Simulation summary

## Y$_{2}$PdCu$_{3}$Al$_{4}$ (space group P-4m2, tetragonal)
r2SCAN results
nearest neighbours (Cu–Al): 2.40 Å
nearest neighbours (Pd–Al): 2.47 Å
nearest neighbours (Y–Cu): 3.14 Å

## TiS (space group P63/mmc)
r2SCAN results
unscreened plasma energy of free electrons: 3.38 eV
plasmonic quality −ε1/ε2 at 633 nm: 0.22
sunlight absorbed by an opaque piece: 41 %
daylight through a 10 nm film: 28 %
mean interband ε2 from 800 to 2500 nm: 40

## K$_{3}$NbBr$_{2}$Cl$_{6}$ (space group C2/m, monoclinic)
r²SCAN+rVV10 results
quadrupole coupling size (Br): 28.9 MHz
highest NQR line (Br): 14.4 MHz

## Sc$_{4}$SnO (space group C2/c, monoclinic)
r2SCAN results
states at the Fermi level: 0.38 per eV per atom

## KHF2 (space group R-3m)
HSE06 results
calculated least direct gap: 8.73 eV
calculated band gap with spin-orbit coupling: 8.71 eV

## ordered Mg$_{0.5}$Zn$_{4.5}$Ag (space group P6/mmm, hexagonal)
r2SCAN results
resistivity times mean free path along worst axis: 11.4 ×10⁻¹⁶ Ω m²

## La$_{3}$Mg$_{2}$Sn$_{4}$ (space group C2/m, monoclinic)
r2SCAN results
reflectance (450 nm): 51 %
reflectance (550 nm): 49 %
reflectance (633 nm): 49 %
reflectance (650 nm): 49 %

## YSnBi$_{2}$ (space group P4/mmm, tetragonal)
r²SCAN+rVV10 results
electrons per atom (filled shells, Bi 6s): 1.8
band centre from the Fermi level (filled shells, Bi 6s): -11.05 eV
electrons per atom (filled shells, Bi 6p): 3.3
band centre from the Fermi level (filled shells, Bi 6p): -2.85 eV

## Rb3Pr2NdO6 (space group C2/m)
r2SCAN results
volume: 19.2 Å³ per atom

## Ti5Rh6Pd (space group Immm)
r2SCAN results
mean interband ε2 from 800 to 2500 nm: 38

## AcTiTaO$_{6}$ (space group C2, monoclinic)
r2SCAN results
electron density of states mass: 6.7 m_e
effective density of conduction states at 300 K: 4.3e+20 per cm³
distance to the next conduction band: 0.00 eV
hole mass: 3.5 m_e
hole density of states mass: 6.0 m_e
effective density of valence states at 300 K: 3.7e+20 per cm³

## RbCrUO6(NO3) (space group P21/c)
r2SCAN results
mean Bader basin volume (Rb): 27.0 Å³
mean Bader basin volume (Cr): 7.4 Å³
mean Bader basin volume (U): 14.7 Å³
mean Bader basin volume (N): 6.1 Å³
mean Bader basin volume (O): 17.5 Å³

## Tl$_{2}$PbCeSe$_{4}$ (space group P2/m, monoclinic)
HSE06 results
calculated least direct gap: 0.87 eV
calculated band gap with spin-orbit coupling: 0.51 eV
calculated least direct gap with spin-orbit coupling: 0.72 eV

## SrCa8Mg2 (space group C2/m)
r2SCAN results
volume: 41.4 Å³ per atom

## LaRhAg (space group Pmma, orthorhombic)
r2SCAN results
reflectance (450 nm): 49 %
reflectance (550 nm): 54 %
reflectance (633 nm): 54 %
reflectance (650 nm): 55 %

## Li$_{2}$PrCoH$_{8}$ (space group P-3m1, trigonal)
r2SCAN results
field gradient Vzz (Li): 0.042 ×10²¹ V/m²
field gradient's asymmetry (Li): 0.00
quadrupole coupling size (Li): 0.040 MHz
highest NQR line (Li): 0.020 MHz
field gradient Vzz (Co): 2.57 ×10²¹ V/m²
field gradient's asymmetry (Co): 0.00

## InAgGeS3 (space group Cmcm, orthorhombic)
r2SCAN results
volume: 21.7 Å³ per atom

## Y$_{2}$CuSb$_{4}$ (space group P-4m2, tetragonal)
r²SCAN+rVV10 results
interband ε2 (3 eV): 14
interband ε2 (5 eV): 8.1

## Tl$_{2}$BaTa$_{2}$O$_{7}$ (space group I4/mmm, tetragonal)
r2SCAN results
mean Bader charge (Tl): 0.77 e
mean Bader charge (Ba): 1.58 e
mean Bader charge (Ta): 2.98 e
mean Bader charge (O): -1.30 e

## ErNiGe$_{2}$ (space group Cmcm, orthorhombic)
r2SCAN results
field gradient Vzz (Ni): -1.22 ×10²¹ V/m²
field gradient's asymmetry (Ni): 0.07
quadrupole coupling size (Ni): 4.77 MHz
highest NQR line (Ni): 2.39 MHz

## sodium hexafluoroarsenate (space group Fm-3m, cubic)
HSE06 results
calculated band gap: 8.11 eV

## Ru$_{2}$GaGe (space group Fm-3m, cubic)
r2SCAN results
states at the Fermi level: 0.48 per eV per atom

## BiMnO$_{4}$ (space group P2/c, monoclinic)
r²SCAN+U results
formation energy: -1.45 eV per atom

## Ba$_{2}$Pd$_{4}$AlSn (space group P-3m1, trigonal)
r2SCAN results
field gradient Vzz (Ba): -15.4 ×10²¹ V/m²
field gradient's asymmetry (Ba): 0.00
quadrupole coupling size (Ba): 87.7 MHz
highest NQR line (Ba): 43.8 MHz
field gradient Vzz (Al): 3.46 ×10²¹ V/m²
field gradient's asymmetry (Al): 0.00